When KGdI4 (P2/m) is calculated with HSE06 hybrid DFT, the theoretical minimum direct energy gap is 3.57 eV and the mass per unit volume is 4.02 g/cm^3. When double perovskite Ba₂CaTeO₆ is calculated with HSE06 hybrid DFT, the theoretical minimum direct energy gap is 5.35 eV, the theoretical fundamental gap including spin–orbit effects is 5.35 eV, the mass per unit volume is 6.03 g/cm^3 and the formation energy ΔE_cp relative to the most competing phases is -76 meV/atom. In the lab, Ba2CaTeO6 (Fm-3m) shows a density of 6.04 g/cm³ (perovskite-type, X-ray density). We ran HSE06 hybrid DFT on actinium(III) oxide (P-3m1) and found that its theoretical minimum direct energy gap is 5.24 eV, its theoretical fundamental gap including spin–orbit effects is 4.81 eV and its mass per unit volume is 9.16 g/cm^3. In the lab, Ac2O3 (P-3m1) shows a density of 9.19 g/cm³ (hexagonal La2O3 type, X-ray diffraction). When Li₃DyAs₂ (P-3m1) is calculated with HSE06 hybrid DFT (remark: 4f levels left out), the theoretical minimum direct energy gap is 1.69 eV and the theoretical fundamental gap including spin–orbit effects is 0.53 eV. When zinc aluminate (R3m) is calculated with HSE06 hybrid DFT, the theoretical minimum direct energy gap is 5.45 eV, the mass per unit volume is 4.60 g/cm^3 and the formation energy ΔE_cp relative to the most competing phases is 18 meV/atom. In experiments on ZnAl2O4 (gahnite, Fd-3m), the density is 4.55 g/cm³. When CsInBr₃ (P2₁/c) is calculated with HSE06+D3, the theoretical minimum direct energy gap is 2.08 eV, the theoretical fundamental gap including spin–orbit effects is 1.42 eV, the mass per unit volume is 4.44 g/cm^3 and the formation energy ΔE_cp relative to the most competing phases is 26 meV/atom. We ran HSE06 hybrid DFT on type-II clathrate silicon and found that its theoretical minimum direct energy gap is 1.98 eV. Measurements on Si (diamond, Fd-3m) find a smallest direct gap of 3.4 eV (approximate). We ran r2SCAN meta-GGA on Cs₂LiGe₃Sb (P2₁3) and found that its theoretical minimum direct energy gap is 2.04 eV and its theoretical fundamental gap including spin–orbit effects is 1.98 eV. We ran HSE06 hybrid DFT on Ba₃AlO₃NHF (Cmce) and found that its theoretical minimum direct energy gap is 4.83 eV. When vaterite lutetium borate (C2/c) is calculated with r2SCAN meta-GGA, the theoretical minimum direct energy gap is 6.18 eV. When europium orthoborate (P2₁/c) is calculated with HSE06 hybrid DFT, the theoretical minimum direct energy gap is 3.22 eV. When Pr₂Ti₃O₉ (Imma) is calculated with HSE06 hybrid DFT (remark: 4f levels left out), the theoretical minimum direct energy gap is 3.81 eV. We ran HSE06 hybrid DFT on NiMo₄S₈ (P6₃mc) and found that its theoretical minimum direct energy gap is 1.45 eV and its theoretical fundamental gap including spin–orbit effects is 0.59 eV. We ran HSE06 hybrid DFT on Ca₃MgGa₆O₁₂(O₂) (R3m) and found that its theoretical minimum direct energy gap is 4.29 eV, its theoretical fundamental gap including spin–orbit effects is 4.28 eV, its mass per unit volume is 3.59 g/cm^3 and its formation energy ΔE_cp relative to the most competing phases is 51 meV/atom. We ran HSE06 hybrid DFT on Sr₂BeSb₂ (Ibam) and found that its theoretical minimum direct energy gap is 1.21 eV and its theoretical fundamental gap including spin–orbit effects is 0.61 eV. When Ce₂ZrO₆ (C2/c) is calculated with r2SCAN meta-GGA, the theoretical minimum direct energy gap is 2.32 eV.